Computed values

| crystal | symmetry | method | mean electron effective mass [m_e] |
|---|---|---|---|
| C7H5BrSe2 | P21 | HSE06+D3(BJ) | 2.24 |
| antifluorite potassium hexachlorostannate(IV) | - | DFT (PBEsol) | 0.44 |